First-principles data

ordered IrGa0.2Al0.8 [P4/mmm] by GGA-PBEsol → lowest Γ-point phonon frequency excluding acoustic modes (imaginary reported as negative) 55.89 cm^-1, ρ_ph(300 K) in the ab plane 7.564 micro-ohm cm, ρ_ph(300 K) along c 7.795 micro-ohm cm, electron-phonon coupling constant λ 0.135, electron mean free path λ (300 K) 45.87 nm
BaLiIn3 [I-4m2] by GGA-PBEsol → lowest Γ-point phonon frequency excluding acoustic modes (imaginary reported as negative) 48.01 cm^-1
LiMgTlF4 [I4mm] by r²SCAN → lowest Γ-point phonon frequency excluding acoustic modes (imaginary reported as negative) 51.15 cm^-1, average ε_∞ 2.474, long-wavelength refractive index n_∞ averaged over polarisation directions 1.573, optical birefringence (extraordinary minus ordinary) -0.058
Ba3Lu2Se6 [I4/mmm] by r2SCAN+D3(BJ)-ATM → lowest Γ-point phonon frequency excluding acoustic modes (imaginary reported as negative) 27.79 cm^-1, average ε_∞ 5.377, long-wavelength refractive index n_∞ averaged over polarisation directions 2.319
K3Au2Br [P4/mmm] by r²SCAN → lowest Γ-point phonon frequency excluding acoustic modes (imaginary reported as negative) 33.94 cm^-1
TiPtSSe3 [Pm], (100) plane strained biaxially by +1.5% by optB88-vdW → lowest Γ-point phonon frequency excluding acoustic modes (imaginary reported as negative) 81.81 cm^-1
rock-salt YN, +1.5% biaxial (001) strain at constant perpendicular cell length by PET-OMAD-S (machine-learned potential) → lowest Γ-point phonon frequency excluding acoustic modes (imaginary reported as negative) 189.4 cm^-1
Co2AlSi [Fm-3m], (110) plane strained biaxially by +0.8% by vdW-DF2 → lowest Γ-point phonon frequency excluding acoustic modes (imaginary reported as negative) 198.1 cm^-1
Hf5Ta [P-62m] by GGA-PBEsol → lowest Γ-point phonon frequency excluding acoustic modes (imaginary reported as negative) 54.42 cm^-1
LaFe2Ge2 [I4/mmm], ε_[100] = +0.8%, uniaxial by MACE-MPA-0 (machine-learned potential) → lowest Γ-point phonon frequency excluding acoustic modes (imaginary reported as negative) 83.17 cm^-1
YGe3 [Pm-3m] by DFT-LDA → lowest Γ-point phonon frequency excluding acoustic modes (imaginary reported as negative) 39.60 cm^-1
MgTi2Rh [P4mm], at 6 GPa by r²SCAN → lowest Γ-point phonon frequency excluding acoustic modes (imaginary reported as negative) 170.4 cm^-1
Hf2NiSn3 [R-3m] by HSE → lowest Γ-point phonon frequency excluding acoustic modes (imaginary reported as negative) -52.50 cm^-1
BaCrF6 [R-3m], at a pressure of 12 GPa by r²SCAN (remark: doubtful: the run may have ended in a false, metastable or unconverged electronic or spin state) → lowest Γ-point phonon frequency excluding acoustic modes (imaginary reported as negative) -682.1 cm^-1
Ga2AlP2As [Cm], +0.8% uniaxial strain along [100] by r²SCAN → lowest Γ-point phonon frequency excluding acoustic modes (imaginary reported as negative) 70.14 cm^-1, average ε_∞ 9.190, long-wavelength refractive index n_∞ averaged over polarisation directions 3.031
HfTiZrSn [P4mm] by PET-OMat-S (machine-learned potential) → lowest Γ-point phonon frequency excluding acoustic modes (imaginary reported as negative) 119.9 cm^-1
ordered Ga0.2In0.8N [I4/m] by r²SCAN → lowest Γ-point phonon frequency excluding acoustic modes (imaginary reported as negative) -175.4 cm^-1
Cs2KInBr4 [P2/m], at 4.5 GPa by GGA-PBEsol → lowest Γ-point phonon frequency excluding acoustic modes (imaginary reported as negative) -26.79 cm^-1, average ε_∞ 3.799, long-wavelength refractive index n_∞ averaged over polarisation directions 1.949
Nb4Mo3Ni [Pmmm] by r²SCAN → lowest Γ-point phonon frequency excluding acoustic modes (imaginary reported as negative) 92.82 cm^-1
BaRuAs [P4/nmm], +2% biaxial (001) strain at constant perpendicular cell length by PET-OMat-S (machine-learned potential) → lowest Γ-point phonon frequency excluding acoustic modes (imaginary reported as negative) 59.16 cm^-1
CuGeSbTe [R3m], shear strain of +2.4% between the [0001] and [11-20] directions by GGA-PBEsol → lowest Γ-point phonon frequency excluding acoustic modes (imaginary reported as negative) 38.58 cm^-1
SrRhGe3 [I4mm], at a pressure of 5 GPa by SevenNet-0 (machine-learned potential) → lowest Γ-point phonon frequency excluding acoustic modes (imaginary reported as negative) 59.86 cm^-1
Cu5Si [P-62m], -2% uniaxial strain along [11-20] by r²SCAN → lowest Γ-point phonon frequency excluding acoustic modes (imaginary reported as negative) 106.3 cm^-1
Mg2HgZn5Se8 [P3m1], uniaxial strain ∥ [11-20]: +3%, transverse dimensions constant by r²SCAN → lowest Γ-point phonon frequency excluding acoustic modes (imaginary reported as negative) 18.25 cm^-1